First-principles data

According to rev-vdW-DF2, the band of the Si-O stretch of OH bonded to Si (mixed with the bend of OH bonded to Si; motion of the slab's own bonds; the highest in wavenumber of 3 such; one mode per cell) at the reacting site after the step (O)2Hf(NEtMe)2* + H2O → (O)2Hf(NEtMe)(OH)* + HNEtMe (earlier: Hf(NEtMe)4 binds at O-H and loses NEtMe as HNEtMe, then the grafted group loses NEtMe as HNEtMe to another O-H) on amorphous SiO2 slab bearing 4.1 OH per square nanometer of surface (slab model with a cell area of 1.5 nm²) (remark: not checked against measurements; one small patch, and a learned potential made the glass; the product may have lower forms) has a surface-normal component of the infrared intensity per cell of 0.7 km/mol.